First-principles data

[r2SCAN] HfBe₂ (P6₃/mmc): maximum on-site magnetic moment = 0.27 Bohr magnetons, μ0M = 0.00 T, Fermi-level spin polarization magnitude = 0.0 %, ferromagnetic stabilization energy relative to the lowest competing magnetic order = -14 meV per magnetic atom
[HSE06] polar orthorhombic ZrO₂: magnetic moment per atom = 0.00 μ_B/atom
[PBE] Ba2Ag2BiSb (P-6m2): D_calc = 6.84 g/cm^3, energy relative to competing phases = 3 meV per atom, E_coh per atom = 3.08 eV per atom, N(EF) = 0.014 per eV per atom
[r2SCAN] La₂Rh₃IrSi₄ (Ibam): V/N = 17.6 Å3/atom
[PBE] Rb₂LiLuF₆ (Fm-3m): V/N = 16.1 Å3/atom
[HSE06] RbTl₂TaS₄ (Ama2): calculated min. direct gap = 3.45 eV
[r2SCAN] CrS (R3m): calculated energy band gap = 0.00 eV
[HSE06] Ba₂MgCl₆ (Fm-3m): calculated min. direct gap = 5.55 eV
[r2SCAN] Cs₂HfF₆ (P6₃mc): εp of occupied Cs states = -3.85 eV
[r2SCAN] CrCl₂ (Cc): maximum on-site magnetic moment = 3.42 Bohr magnetons, μ0M = 0.00 T, ferromagnetic stabilization energy relative to the lowest competing magnetic order = -31 meV per magnetic atom [measured: CrCl2 (distorted rutile, Pnnm): ordered moment = 3.86 μB (for Cr)]
[constrained RPA (on r2SCAN's bands without spin)] BaCoO₂ (P3₁21), bands: r2scan: partially screened Coulomb interaction U of the frontier d bands (cRPA) = 4.8 eV, constrained-RPA Hund's rule coupling in the frontier d manifold = 0.49 eV, U_cRPA/W for the frontier d states = 2.00, ratio of the intersite electron-transfer energy cost to the hopping-induced orbital broadening = 2.53
[r2SCAN+rVV10] Tl₂CdZrSe₄ (I-42m): formation energy per atom = -0.89 eV per atom